First-principles data

GW (G₀W₀@PBE) run on InN3Sc2 [P-3m1, trigonal], +1% (0001) biaxial strain finished: calculated band gap = 2.12 eV
GGA-PBE run on In2GaAl3N6 [P31m], -2.4% uniaxial strain along [0001] finished: calculated band gap = 1.59 eV